First-principles data

ZnMnF5 (space group C2/c, no. 15)
functional: r2SCAN+U
electron mass (along [101]): 1.9 m_e
electron mass (along b): 2.0 m_e
electron mass (at 7° from [10−1]): 25 m_e

C19H10ClNO4 (space group Cc)
functional: r2SCAN+rVV10
electron mass (at 4° from a): 4.5 m_e
electron mass (along b): 5.0 m_e
electron mass (at 4° from the normal to the ab plane): 18 m_e

KNiP3O9 (space group R3, no. 146)
functional: r2SCAN+U
electron mass (in the ab plane): 22 m_e
electron mass (along c): 29 m_e

CsRbAuP (space group P21/m, no. 11)
functional: r2SCAN+rVV10
electron mass (along b): 0.27 m_e
electron mass (at 12° from the normal to the ab plane): 0.45 m_e
electron mass (at 12° from a): 0.50 m_e

α-cadmium metaphosphate
functional: DFT-r2SCAN
electron mass (along c): 0.51 m_e
electron mass (along b): 0.54 m_e
electron mass (along a): 0.55 m_e

Ba3Nb2S9 (space group P21/c, no. 14)
functional: r2SCAN+rVV10
electron mass (at 21° from [10−1]): 1.2 m_e
electron mass (along b): 1.3 m_e
electron mass (at 24° from [101]): 5.4 m_e

Pr4Si3S12 (space group R3c, no. 161)
functional: DFT-r2SCAN
electron mass (in the ab plane): 14 m_e
electron mass (along c): 0.67 m_e

NiAlAtO6 (space group P42nm)
functional: r2SCAN+U
electron mass (in the ab plane): 0.34 m_e
electron mass (along c): 0.31 m_e

CsMnCl4 (space group C2/m, no. 12)
functional: r2SCAN+U+rVV10
electron mass (along b): 5.7 m_e
electron mass (at 18° from the normal to the ab plane): 21 m_e

Rb2SeOF4 (space group Cmcm, no. 63)
functional: DFT-r2SCAN
electron mass (along a): 1.6 m_e
electron mass (along c): 4.7 m_e
electron mass (along b): 22 m_e

C9H10 (space group P21/c, no. 14)
functional: r2SCAN+rVV10
electron mass (along c): 1.5 m_e
electron mass (normal to the bc plane): 2.6 m_e
electron mass (along b): 5.8 m_e

TlCe2CuS4 (space group Cmcm, no. 63)
functional: DFT-r2SCAN
electron mass (along a): 0.64 m_e
electron mass (along b): 1.3 m_e